First-principles data

[transition-state theory on HSE06-D3(BJ)//r²SCAN+rVV10] a-SiO2 (4.1 OH/nm²), reaction O-[C8H11O2Si]* + Hf(NMe2)4 → O-Hf(NMe2)3* + [C8H11O2Si]NMe2 (Hf(NMe2)4 = tetrakis(dimethylamido)hafnium) at a full inhibitor layer of trimethoxy(phenyl)silane (bound by SiPh(OMe)3 + H* → SiC8H11O2* + CH4O; 2.1 per nm²), lateral cell area 1.45 nm², under 10 Pa of gas (remark: not checked against measurements; one patch of a glass that a learned potential made; the slab has a lower form; with estimated vibrations): log10 of the net rate per site in s⁻¹, ignoring competing reactions (150 °C) = -19.2, log10 of the net rate per site in s⁻¹, ignoring competing reactions (250 °C) = -16.9, log10 of the net rate per site in s⁻¹, ignoring competing reactions (350 °C) = -15.3
[transition-state theory on r²SCAN+rVV10] pristine Ru(0001), reaction C2H3O2* + H2O → AcOH + OH* at a full inhibitor layer of acetic acid (bound by AcOH → C2H3O2* + ½ H2; 7.6 per nm²), lateral cell area 1.57 nm², under 10 Pa of gas (remark: this method missed its lab check on layers' densities and losses; includes a rearrangement of the surface): log10 of the net rate per site in s⁻¹, ignoring competing reactions (150 °C) = -11.6, log10 of the net rate per site in s⁻¹, ignoring competing reactions (250 °C) = -8.1, log10 of the net rate per site in s⁻¹, ignoring competing reactions (350 °C) = -5.7, log10 of the net rate per site in s⁻¹, ignoring competing reactions (450 °C) = -4.1
[transition-state theory on r²SCAN+rVV10] pristine Cu(111), reaction Zr(NMe2)4 → Zr(NMe2)3* + NMe2* (Zr(NMe2)4 = tetrakis(dimethylamido)zirconium) at a full inhibitor layer of acetic acid (bound by AcOH → C2H3O2* + ½ H2; 6.7 per nm²), lateral cell area 1.48 nm², under 10 Pa of gas (remark: not checked against measurements; a surface atom is drawn up, over an unknown barrier; an unconfirmed saddle; the inhibitors move aside, over an unknown barrier; the product can fall back, so it assumes a further step that takes 1 s; with estimated vibrations): log10 of the net rate per site in s⁻¹, ignoring competing reactions (150 °C) = -22.7, log10 of the net rate per site in s⁻¹, ignoring competing reactions (250 °C) = -21.7, log10 of the net rate per site in s⁻¹, ignoring competing reactions (350 °C) = -21.0
[transition-state theory on HSE06-D3(BJ)//r²SCAN+rVV10] amorphous Si3N4 surface with 4.3 NH2 nm⁻² and 4.3 NH nm⁻², reaction [C4H7O2]* + MoO2Cl2 → Cl* + [C4H7O2]MoO2Cl at a full inhibitor layer of butanoic acid (bound by nPrCOOH + NH2* → C4H7O2* + NH3; 4.3 per nm²), less one molecule per cell,, lateral cell area 1.16 nm², under 10 Pa of gas (remark: not checked against measurements; an unconfirmed saddle; its edge-sharing tetrahedra may be unusually reactive; one patch of a glass that a learned potential made; the slab has a lower form; with estimated vibrations): log10 of the net rate per site in s⁻¹, ignoring competing reactions (250 °C) = -7.9, log10 of the net rate per site in s⁻¹, ignoring competing reactions (400 °C) = -6.3, log10 of the net rate per site in s⁻¹, ignoring competing reactions (550 °C) = -5.3
[transition-state theory on r²SCAN+rVV10] Mo(110) + (2×1)-O(3-fold hollow) at θ = 1/2, reaction Mo(CO)6 → Mo(CO)5* + CO*, lateral cell area 1.12 nm², under 10 Pa of gas (remark: this method missed its lab check on sticking probabilities; no saddle was found; the product can fall back, so it assumes a further step that takes 1 s): log10 of the net rate per site in s⁻¹, ignoring competing reactions (150 °C) = -1.2, log10 of the net rate per site in s⁻¹, ignoring competing reactions (250 °C) = -4.0, log10 of the net rate per site in s⁻¹, ignoring competing reactions (350 °C) = -5.8, log10 of the net rate per site in s⁻¹, ignoring competing reactions (450 °C) = -7.1
[transition-state theory on r²SCAN+rVV10] bare W(110), reaction AlMe3 → C3H8Al* + H* (by C-H scission; AlMe3 = trimethylaluminium) at a full inhibitor layer of acetic acid (bound by AcOH → C2H3O2* + ½ H2; 7.4 per nm²), 1.48 nm² cell, gas at 10 Pa (remark: not checked against measurements; assumes that the H is carried off; the inhibitors move aside, over an unknown barrier; with estimated vibrations): log10 of the net rate per site in s⁻¹, ignoring competing reactions (150 °C) = -29.9, log10 of the net rate per site in s⁻¹, ignoring competing reactions (250 °C) = -23.9, log10 of the net rate per site in s⁻¹, ignoring competing reactions (350 °C) = -20.3
[transition-state theory on optB88-vdW//r²SCAN+rVV10] bare TiN(100), reaction [C6H6N]* + Hf(NMe2)4 → NMe2* + [C6H6N]Hf(NMe2)3 (Hf(NMe2)4 = tetrakis(dimethylamido)hafnium) at a full inhibitor layer of aniline (bound by aniline → C6H6N* + ½ H2; 4.5 per nm²), 1.78 nm² cell, gas at 10 Pa (remark: not checked against measurements; from a constrained structure, not a true saddle; its electronic state is in doubt; the final products' energy is unknown; with estimated vibrations): log10 of the net rate per site in s⁻¹, ignoring competing reactions (150 °C) = -49.4, log10 of the net rate per site in s⁻¹, ignoring competing reactions (250 °C) = -41.4, log10 of the net rate per site in s⁻¹, ignoring competing reactions (350 °C) = -35.9
[transition-state theory on optB88-vdW//r²SCAN+rVV10] amorphous Al2O3 with 7.2 OH per nm², reaction InMe3 → InMe2* + Me* (InMe3 = trimethylindium), 1.11 nm² cell, gas at 10 Pa (remark: r2SCAN+rVV10 missed its lab check on sticking probabilities; includes a surface proton's move; one patch of a glass that a learned potential made; the product can fall back, so it assumes a further step that takes 1 s; the slab has a lower form; with estimated vibrations): log10 of the net rate per site in s⁻¹, ignoring competing reactions (150 °C) = 0.1, log10 of the net rate per site in s⁻¹, ignoring competing reactions (250 °C) = -2.8, log10 of the net rate per site in s⁻¹, ignoring competing reactions (350 °C) = -4.8, log10 of the net rate per site in s⁻¹, ignoring competing reactions (450 °C) = -6.2
[transition-state theory on rev-vdW-DF2//r²SCAN+rVV10] a-HfO2 (6.7 OH/nm²), reaction C2H5S* → C2H4 + S* + H* at a full inhibitor layer of ethanethiol (bound by EtSH + OH* → C2H5S* + H2O; 3.3 per nm²), 1.19 nm² supercell (remark: r2SCAN+rVV10 missed its lab check on layers' densities and losses; one patch of a glass that a learned potential made; the reference surface relaxed to a lower form; with estimated vibrations): log10 of the net rate per site in s⁻¹, ignoring competing reactions (150 °C) = -9.0, log10 of the net rate per site in s⁻¹, ignoring competing reactions (250 °C) = -4.9, log10 of the net rate per site in s⁻¹, ignoring competing reactions (350 °C) = -2.1, log10 of the net rate per site in s⁻¹, ignoring competing reactions (450 °C) = -0.1
[transition-state theory on HSE06-D3(BJ)//r²SCAN+rVV10] W native oxide, modeled as a-WO3 with 4.1 OH/nm², reaction Ru(cymene)(chd) → Ru(cymene)* + chd (Ru(cymene)(chd) = (1,3-cyclohexadiene)(p-cymene)ruthenium), lateral cell area 1.46 nm², under 10 Pa of gas (remark: r2SCAN+rVV10 missed its lab check on sticking probabilities; a lower path may exist; an electron probably moves on adsorption; an upper limit; from a constrained structure, not a true saddle; its electronic state is in doubt; one patch of a glass that a learned potential made; the adsorbed molecule is an ion; with estimated vibrations): log10 of the net rate per site in s⁻¹, ignoring competing reactions (150 °C) = -12.2, log10 of the net rate per site in s⁻¹, ignoring competing reactions (250 °C) = -10.1, log10 of the net rate per site in s⁻¹, ignoring competing reactions (350 °C) = -8.7, log10 of the net rate per site in s⁻¹, ignoring competing reactions (450 °C) = -7.6
[transition-state theory on ωB97M-V//r²SCAN+rVV10] hydroxylated monoclinic ZrO2 (-111) surface with a bridging OH density of 4.5 nm⁻², reaction O-H* + Hf(NEtMe)4 → O-Hf(NEtMe)3* + HNEtMe (Hf(NEtMe)4 = tetrakis(ethylmethylamido)hafnium), lateral cell area 1.33 nm², under 10 Pa of gas (remark: r2SCAN+rVV10 missed its lab check on sticking probabilities; includes a rearrangement of the surface; with estimated vibrations): log10 of the net rate per site in s⁻¹, ignoring competing reactions (150 °C) = 4.1, log10 of the net rate per site in s⁻¹, ignoring competing reactions (250 °C) = 4.1, log10 of the net rate per site in s⁻¹, ignoring competing reactions (350 °C) = 4.0, log10 of the net rate per site in s⁻¹, ignoring competing reactions (450 °C) = 4.0